- RhPtPbSb (P3m1): DFT-r2SCAN ΔHf -0.36 eV/atom
- CsPd3PbTe2 (R-3m): DFT-r2SCAN ΔHf -0.52 eV/atom
- BaPbS₂ (P4/mmm): r²SCAN+rVV10 ΔHf -1.54 eV/atom
- CdBrF (Pnma): DFT-r2SCAN ΔHf -1.74 eV/atom
- GeOS (Cmc2₁): r²SCAN+rVV10 ΔHf -1.08 eV/atom
- Cs2HgTe2 (I4/mmm): DFT-r2SCAN ΔHf -0.92 eV/atom
- AlPO4 (C2221): r²SCAN+rVV10 ΔHf -2.87 eV/atom [measured: AlPO4 (phase not stated): formation enthalpy = -1733.8 kJ/mol (single crystal, 298 K)]
- BaGaAl₃ (I4mm): DFT-PBEsol ΔHf -0.33 eV/atom
- LiCuZnSi (F4̄3m): DFT-PBE ΔHf -0.11 eV/atom
- KCu2S2 (I4/mmm): DFT-r2SCAN ΔHf -0.70 eV/atom
- Au3BSe3 (R3c): r²SCAN+rVV10 ΔHf 0.13 eV/atom
- TaVO₅ (Pnma): DFT-r2SCAN ΔHf -2.81 eV/atom
- Ca3Cu2O4Cl2 (I4/mmm): DFT-r2SCAN ΔHf -2.23 eV/atom
- KCuI₄ (Cm): r²SCAN+rVV10 ΔHf -0.53 eV/atom
- TlYS₂ (R3̄m): DFT-r2SCAN ΔHf -1.73 eV/atom
- SmTc₂Ge₂ (I4/mmm): DFT-r2SCAN ΔHf -0.48 eV/atom